First-principles data

1. gaseous RhCl(OH)⁺, triplet, cation of: chloro(hydroxo)rhodium: ωB97X-D3(BJ) Rh-Cl distance 2.129 Å, Rh-O distance 1.789 Å, Cl-Rh-O angle 97 degrees
2. the gas-phase dissociative ionization e⁻ + HfCp(OMe) → Hf(OMe) + Cp⁺ + 2 e⁻: B2GP-PLYP-D3(BJ)//ωB97X-D3(BJ) (remark: not checked against measurements) thermochemical threshold energy at 0 K 12.58 eV
3. Si(100)-(2×1), with one H on each dimer atom, reaction Si-H* + HfCl4 → Si-Cl* + HfHCl3, 1.18 nm² cell, gas at 10 Pa: transition-state theory on r2SCAN+rVV10 (remark: this method missed its lab check on sticking probabilities) Arrhenius activation energy of the reaction from the adsorbed state (250 °C) 1.15 eV, log10 of the prefactor of the reaction from the adsorbed state in s⁻¹ (250 °C) 12.0, log10 of the rate constant of the reaction from the adsorbed state in s⁻¹ (250 °C) 0.9, log10 of the reverse rate constant in s⁻¹ (250 °C) 10.4, log10 of the reaction probability per collision (250 °C) -12.0
4. CH3NH adsorbed on Si-terminated IrSi(011) (axes b < a < c): rev-vdW-DF2 shortest bond from adsorbate N to surface Si 1.72 Å, C-H bond length within the adsorbate 1.10 Å, C-N bond length within the adsorbate 1.45 Å, N-H bond length within the adsorbate 1.02 Å